Computed values

r2SCAN meta-GGA predicts that WRh$_{2}$Ir [Cmcm, No. 63] has a W 5d orbital occupancy per atom of 4.8, an E$_{F}$-referenced center of mass of the occupied W 5d partial DOS of -3.75 eV, a Rh 4d orbital occupancy per atom of 8.2, an E$_{F}$-referenced center of mass of the occupied Rh 4d partial DOS of -3.60 eV, an Ir 5d orbital occupancy per atom of 7.8 and an E$_{F}$-referenced center of mass of the occupied Ir 5d partial DOS of -3.91 eV.

r2SCAN meta-GGA predicts that V$_{2}$Ir$_{3}$Ga [P4/mmm, No. 123] has a V 3d orbital occupancy per atom of 3.8, an E$_{F}$-referenced center of mass of the occupied V 3d partial DOS of -2.46 eV, an Ir 5d orbital occupancy per atom of 8.0, an E$_{F}$-referenced center of mass of the occupied Ir 5d partial DOS of -3.56 eV, a Ga 4s orbital occupancy per atom of 1.0 and an E$_{F}$-referenced center of mass of the occupied Ga 4s partial DOS of -8.29 eV.